Computed values

[DFT-PBEsol] Y6MoSb2 in P-62m: electronic density of states near the Fermi level (within about 0.2 eV) = 0.785 states/eV per atom
[DFT-HSE06] Hf1 Mg2 Pt3 in P3̄m1, (101̄0) facet, thickness t = 7.9 Å: electronic density of states near the Fermi level (within about 0.2 eV) = 0.358 states/eV per atom
[SG4] HfNiGa in P-62m, (10-10) surface, 11.8 Å film: electronic density of states near the Fermi level (within about 0.2 eV) = 0.590 states/eV per atom
[DFT-HSE06] ScNiC2, (100) film, about 8 Å thick, with Co for the outermost Ni: electronic density of states near the Fermi level (within about 0.2 eV) = 0.254 states/eV per atom
[DFT-HSE06] Ca1 La1 Si2 in Cmcm, (001) facet, thickness t = 6.6 Å: electronic density of states near the Fermi level (within about 0.2 eV) = 0.318 states/eV per atom
[DFT-r2SCAN] Al2 Ti1 in Pmmn: electronic density of states near the Fermi level (within about 0.2 eV) = 0.633 states/eV per atom
[r2SCAN+SOC] Cu1 Ge2 Hf2 in C2/m: electronic density of states near the Fermi level (within about 0.2 eV) = 0.381 states/eV per atom
[DFT-PBEsol] Ag7 Al3 in Pmm2 (remark: doubtful): electronic density of states near the Fermi level (within about 0.2 eV) = 0.278 states/eV per atom
[DFT-HSE06] Mg5 Pt1 Rh4 in P4/mmm: electronic density of states near the Fermi level (within about 0.2 eV) = 0.320 states/eV per atom
[DFT-r2SCAN] molybdenum diarsenide (MoAs₂) in Cmc2₁, (010) facet, thickness t = 11.7 Å: electronic density of states near the Fermi level (within about 0.2 eV) = 0.277 states/eV per atom
[optB88-vdW] Au2 Sn2 Sr3 in C2/m, (001) facet, thickness t = 7.6 Å: electronic density of states near the Fermi level (within about 0.2 eV) = 0.929 states/eV per atom
[DFT-r2SCAN] Ti3MoCo2Si3 in Amm2, (010) surface, 16.1 Å film: electronic density of states near the Fermi level (within about 0.2 eV) = 0.662 states/eV per atom
[DFT-PBEsol] As1 La2 Te1 in P4/mmm, (110) facet, thickness t = 6.3 Å: electronic density of states near the Fermi level (within about 0.2 eV) = 0.538 states/eV per atom
[DFT-HSE06] Ag1 Cu5 Pt4, slab cut parallel to the (101) plane, film thickness ca. 8 Å, Miller indices {501} in the underlying tetragonal lattice, Co substitution at the outermost Cu positions: electronic density of states near the Fermi level (within about 0.2 eV) = 0.350 states/eV per atom, spin polarisation near the Fermi level = -3.97 %, highest spin magnetic moment among all atomic sites = 2.346 Bohr magnetons
[r2SCAN+SOC] Ca2PtAu in P4/mmm, (110) surface, 5.0 Å film (remark: doubtful): electronic density of states near the Fermi level (within about 0.2 eV) = 0.417 states/eV per atom
[optB86b-vdW] Ta2Mo3 in R-3m, (0001) surface, 18.5 Å film: electronic density of states near the Fermi level (within about 0.2 eV) = 0.737 states/eV per atom
[DFT-r2SCAN] Cu7Al3 in C2/m, (110) surface, 10.7 Å film: electronic density of states near the Fermi level (within about 0.2 eV) = 0.310 states/eV per atom
[MS-PBEl] discandium carbide (Sc₂C) in P3̄m1, (101̄0) facet, thickness t = 8.5 Å: electronic density of states near the Fermi level (within about 0.2 eV) = 1.018 states/eV per atom
[r2SCAN+rVV10] Ni1 P2 W1 in P6₃/mmc, (101̄0) facet, thickness t = 5.7 Å: electronic density of states near the Fermi level (within about 0.2 eV) = 0.621 states/eV per atom
[DFT-r2SCAN] TiTe2 in R-3m: electronic density of states near the Fermi level (within about 0.2 eV) = 0.412 states/eV per atom, ⟨vF⟩ = 4.042 10⁵ m/s
[DFT-PBEsol] NbW4 in C2/m: electronic density of states near the Fermi level (within about 0.2 eV) = 0.398 states/eV per atom
[DFT-HSE06] Ag4 Ba1 Mg2 Zn1 in R3̄m, (112̄0) facet, thickness t = 4.6 Å (remark: doubtful): electronic density of states near the Fermi level (within about 0.2 eV) = 0.255 states/eV per atom
[HSE12] Ag6Cu in R-3: electronic density of states near the Fermi level (within about 0.2 eV) = 0.214 states/eV per atom
[DFT-r2SCAN] CoCu2Al4, (100) film, about 12 Å thick (on the ordered crystal's own axes), with Sn for the outermost Al: electronic density of states near the Fermi level (within about 0.2 eV) = 0.487 states/eV per atom